Simulation summary

At the HSE06 hybrid DFT level, N on O's site in amorphous In2O3 (at an O site originally bonded to In at 2.15 Å, In at 2.17 Å, In at 2.20 Å, In at 2.33 Å) (remark: a learned potential made the glass; not checked against measurements, and a related check on crystals missed; the RPA puts such levels lower in energy; one site in one model) shows a transition level below conduction band (+1/-1) of 0.56 eV. According to r2SCAN with HSE06 band edges, an As_i center in Ca1 F2 (No. 225) (remark: a lower state may be missing; the host's gap may be too narrow) has a transition level above valence band (+2/+1) of 4.72 eV and a transition level below conduction band (+2/+1) of 4.72 eV. At the HSE06-D3(BJ)//r2SCAN+rVV10 with a CCSD(T) cluster correction level, the etch step (*Si)(*SiH)2SiCl + HCl(g) → (*SiH)2SiCl2 + *SiH (HCl breaking the Si-Si back bond) on Si(110), with one H on each top Si atom (1.25 nm² cell) (remark: r2SCAN+rVV10 missed its lab check on barriers) shows an activation barrier (from the adsorbed state) of 2.52 eV, a transition-state energy (relative to the separated reactants) of 2.35 eV and a reverse barrier of 2.73 eV. According to r2SCAN+rVV10 in VASP, InMe3 adsorbed on chlorinated rutile TiO2(110), with 2.6 terminal Cl and 2.6 bridging Cl per nm² (associative (non-dissociative) adsorption at 0.87 nm⁻²) (remark: not checked against measurements; partly dissociated, with a bond stretched by over 18%; depends on the slab's thickness; at best metastable, as a reacted form is lower in r2SCAN+rVV10) has an adsorption energy (negative if bound) of -1.36 eV. According to HSE06 on r2SCAN geometries, an In atom (bonded to 7 O; to 6 O without the defect; 3.48 Å from the defect) at an O vacancy holding one H (charge -1; as H on metal; the missing O was bonded to 1 In and 2 Zn; nearest metals Zn at 1.9 Å, Zn at 2.2 Å, In at 2.4 Å, In at 2.8 Å and Zn at 3.1 Å) in amorphous In-Ga-Zn-O (In:Ga:Zn = 2:1:3) (remark: such values missed their lab check, which had only other elements; a learned potential made the glass; it may ionize in a larger cell; metals trap two of the electrons, and in HSE06 such forms are almost never as stable as charge +1) has a quadrupole coupling C_Q of ¹¹⁵In of 209 MHz. According to rev-vdW-DF2//r2SCAN+rVV10, the reaction Mo(CO)6 → Mo(CO)6* (between the inhibitors) at a full inhibitor layer of bis(dimethylamino)dimethylsilane (bound by SiMe2(NMe2)2 → SiC4H12N* + C2H6N*; 1.3 per nm²) on W (110), bare (1.48 nm² supercell) (remark: not checked against measurements; the inhibitors move aside, over an unknown barrier; the top may be a constrained point on the way into the layer) has a transition-state energy (relative to the separated reactants) of 0.12 eV and an activation barrier (from the adsorbed state) of 0.48 eV. At the r2SCAN meta-GGA level, Ag migration by the interstitial mechanism in wurtzite GaN (P63mc) (path: the lowest for long-range travel within one plane, charge +1) (remark: a rival form or path lies close; not checked against measurements) shows a migration volume (positive if pressure raises the barrier) of 0.2 Å³, a slope of the migration barrier with tensile biaxial strain in the (001) plane of -57 meV/%, a slope of the migration barrier with tensile strain under uniaxial stress along [100] (minimum over orientations) of -25 meV/% and a slope of the migration barrier with tensile strain under uniaxial stress along [100] (maximum over orientations) of -8 meV/%. At the ωB97M-V/SMD//B3LYP-D4 level, the second transition state in the aqueous oxidation of the Si-Ge bond of Si(SiH3)2(OH)-GeH3 (a cluster model of SiGe) by HO2⁻ (3 further explicit waters, etchant at 1 mol/L, multistep oxidation; at this point: Ge-O forms, Si-Ge breaks, O-O breaks and H transfer) shows a Si-Ge Wiberg bond order (bond to the leaving group) of 0.55, an intrinsic atomic orbital charge on the central Si of 0.84 e and an intrinsic atomic orbital charge on the leaving Ge of 0.03 e. At the r2SCAN+rVV10 on r2SCAN geometries level, an extra Cs atom in amorphous Al2O3 (charge +1, mean over cells) (remark: not checked against measurements; a learned potential made the glass; a lower path may be missing) shows a barrier to migrate 10 Å from its lowest site of 6.08 eV. According to DFT (PBEsol), Si migration by the vacancy mechanism in Mo (Im-3m) (path: the lowest for long-range travel, on Mo's site, paired with a vacancy of Mo) (remark: a rival form or path lies close; this method missed its lab check) has a migration volume (positive if pressure raises the barrier) of -0.4 Å³, a slope of the migration barrier with tensile biaxial strain in the (110) plane (minimum over orientations) of -42 meV/%, a slope of the migration barrier with tensile biaxial strain in the (110) plane (maximum over orientations) of 59 meV/%, a slope of the migration barrier with tensile strain under uniaxial stress along [100] (minimum over orientations) of -15 meV/% and a slope of the migration barrier with tensile strain under uniaxial stress along [100] (maximum over orientations) of 12 meV/%. At the ωB97M-V/SMD//B3LYP-D4 level, the aqueous cleavage of the Zn-O bond of Zn(OH)(H2O)2-OZn(OH)(H2O)2 (a cluster model of an oxide of In, Ga, Zn or Sn, such as IGZO or ITO) by oxalic acid (3 additional explicit water molecules, 1 M etchant, pathway in which the metal first binds the incoming group) (remark: this method missed its lab check; includes the metal's uptake of water; the metal may hold too few waters; forms with a further bridge, which can be much lower, were left out) shows an electronic energy of the product complex relative to the separated reactants of -171.7 kJ/mol. At the ωB97M-V//r2SCAN+rVV10 level, the reaction Sc* + 3 F* + Hacac(g) → Sc vacancy + ScF2(acac)(g) + HF(g) at a top Sc atom (originally bonded to 5 F) on ScF3(100) at its fivefold site (1.62 nm² surface cell) (remark: r2SCAN+rVV10 missed its lab check on which materials etch; the vacancy's form may be peculiar to r2SCAN+rVV10) shows an overall reaction energy per atom removed of 4.49 eV. At the transition-state theory on rev-vdW-DF2//r2SCAN+rVV10 level, the reaction [C5H7O2]* + Hf(NEtMe)4 → NEtMe* + [C5H7O2]Hf(NEtMe)3* (Hf(NEtMe)4 = tetrakis(ethylmethylamido)hafnium) at a full inhibitor layer of acetylacetone (enol) (bound by Hacac + OH* → C5H7O2* + H2O; 3.3 per nm²), less one molecule per cell, on OH-terminated amorphous HfO2 (6.7 OH nm⁻²) (1.19 nm² surface unit cell, gas-phase pressure of 10 Pa) (remark: not checked against measurements; crowded by its periodic images; from a constrained structure, not a true saddle; one patch of a glass that a learned potential made; with estimated vibrations) shows a log10 of the rate constant of the reaction from the adsorbed state in s⁻¹ (250 °C) of -16.0. At the HISS level, O vacancy with 2 added H atoms near the amorphous HfO2/amorphous InGaZn4O7 interface (z = 2.7 Å into amorphous InGaZn4O7, with z = 0 at interface 1) (remark: one site in one model; includes a wider rearrangement of the stack; a lower structure may be missing; the passivant doesn't stay bonded at the defect; not checked against measurements) shows a binding energy (positive if bound) relative to 2 free H atoms (Fermi level at the VBM of amorphous InGaZn4O7) of 11.84 eV, a binding energy (positive if bound) relative to 2 free H atoms (Fermi level at mid-gap of amorphous InGaZn4O7) of 8.45 eV and a binding energy (positive if bound) relative to 2 free H atoms (Fermi level at the CBM of amorphous InGaZn4O7) of 5.05 eV. According to B3LYP-D4/C-PCM, the fourth transition state in the aqueous cleavage of the Si-O bond of Si(NH2)2(OH)-OSiH3 (a cluster model of silicon oxynitride) by water (helped by H3PO4) (3 further explicit waters, etchant at 1 mol/L, associative path; at this point: H transfer) has a Si-O distance (bond to the leaving group) of 1.755 Å and a magnitude of the imaginary frequency of 519 cm-1. At the r2SCAN meta-GGA level, wurtzite GaN with 2.08% Be on the cation sublattice and 2.08% O on the anion sublattice (σ = 0, single SQS configuration, Ga47BeN47O) (remark: the same calculation in r2SCAN+rVV10 missed its lab check) shows an optical permittivity perpendicular to c of 5.32 and an optical permittivity along c of 5.47.